Computed values

- AlCo$_2$La (R-3m): DFT-HSE06 net moment 0.91 μB/atom
- orthorhombic CuSrO$_2$: BEEF-vdW density of states within about 0.4 eV of the Fermi level 0.633 states/eV per atom, spin polarisation near the Fermi level -19.00 %, largest spin moment on one atom 0.372 μB
- ZrNb$_4$S$_9$Te (P3m1): HSE06+D3(BJ) elastic constant C33 74.48 GPa, elastic constant C44 27.09 GPa, Poisson's ratio (Hill average) 0.207
- IrCdRbBr$_6$ (P312): DFT-r2SCAN (remark: doubtful) hole mass (harmonic mean over directions) 2.608 m_e
- Au$_2$CoSc$_3$ (P4/mmm): DFT-r2SCAN elastic constant C13 94.59 GPa, elastic constant C33 154.8 GPa, elastic constant C44 53.82 GPa, largest spin moment on one atom 1.410 μB, Poisson's ratio (Hill average) 0.321, longitudinal speed of sound in a polycrystal 4.368 km/s
- 2H-aluminum monophosphide, +1.6% (0001) biaxial strain: GFN1-xTB (tight binding) volume 22.0 Å³/atom
- InLa$_7$ (Fm-3m), +4.5% [110] uniaxial strain, lateral dimensions fixed: DFT-PBEsol mean distance to the nearest neighbour 3.550 Å, shortest distance from La to its first shell of neighbours 3.550 Å, longest distance from La to its first shell of neighbours 3.710 Å
- InPd$_5$Se (P4/mmm): DFT-PBEsol energy of formation -0.39 eV/atom